r2SCAN meta-GGA gives Ag<sub>2</sub>Mg<sub>3</sub>Sr in #12 a L* of 91, a CIELAB a* (+ red, − green) of 2, a CIE b* of 6 and a chroma (C*<sub>ab</sub>) of 6.

r2SCAN meta-GGA gives GdZn3As3 in P63/mmc an electron effective mass m* of 0.54 m_e.

r2SCAN+rVV10 gives MnTe<sub>4</sub>Zr in #10 a ΔH<sub>f</sub> of -0.7 eV per atom.

r2SCAN+U gives Li6CoO4 in P42/nmc a C<sub>11</sub> of 177 GPa, a C<sub>12</sub> of 61.8 GPa, a C<sub>13</sub> of 47.8 GPa, a C<sub>33</sub> of 180 GPa, a C<sub>44</sub> of 61.3 GPa and a C<sub>66</sub> of 60.3 GPa.

r2SCAN meta-GGA predicts that AgAl<sub>2</sub>Cu in #123 has a shear modulus G of 14.8 GPa, a modulus of elasticity in tension of 42.4 GPa, a Poisson's ratio of 0.44, a theoretical density of 6.32 g/cm3, a bulk modulus of elasticity of 108 GPa and a universal anisotropy index A^U of 11.

r2SCAN meta-GGA predicts that Fe<sub>6</sub>GaMn in #187 has a Mn 3d PDOS at E<sub>F</sub> (states/eV/Mn atom) of 0.27, a Fe 3d PDOS at E<sub>F</sub> (states/eV/Fe atom) of 0.68, a Ga 4s PDOS at E<sub>F</sub> (states/eV/Ga atom) of 0.017 and a Ga 4p PDOS at E<sub>F</sub> (states/eV/Ga atom) of 0.32.

r2SCAN+rVV10 predicts that the 237Np Mössbauer spectrum of Cl<sub>6</sub>Cu<sub>2</sub>Np in #14 has an isomer shift at Np nuclei (NpAl<sub>2</sub> standard) of 1 mm/s.

HSE06 hybrid DFT gives FeO<sub>14</sub>P<sub>4</sub>Sb in #33 a maximum absolute site-projected moment within Fe spheres of 4.13 μB.

r2SCAN meta-GGA predicts that MoTa<sub>6</sub>W<sub>2</sub> in #12 has a bulk modulus of 231 GPa.

r2SCAN meta-GGA gives AsBeKO<sub>4</sub> in #82 an occupation n_3p per K atom of 6.0, an occupied K 3p band center relative to the valence band maximum of -10.49 eV, an occupation n_4s per As atom of 0.5, an occupied As 4s band center relative to the valence band maximum of -8.33 eV, an occupation n_4p per As atom of 1.2 and an occupied As 4p band center relative to the valence band maximum of -4.51 eV.

r2SCAN+U shifted to the HSE06 gap predicts that HfLi<sub>4</sub>MnO<sub>6</sub> in #5 has a n<sub>∞</sub> of 2.03, an optical dielectric constant of 4.12, a refractive index at a wavelength of 589 nm of 2.09, a Δn(λ → ∞) of 0.093, a refractive-index anisotropy at 589 nm of 0.107 and a reciprocal dispersive power of 23.

r2SCAN + SOC predicts that Cs4GeSe4 in P42/nmc has a valence-band spin-splitting energy of 0.00 meV, a valence-band spin-splitting strength α<sub>v</sub> of 0.00 eV Å, an energy separation of the spin-split conduction bands of 0.00 meV and a conduction-band spin-splitting coefficient α of 0.00 eV Å.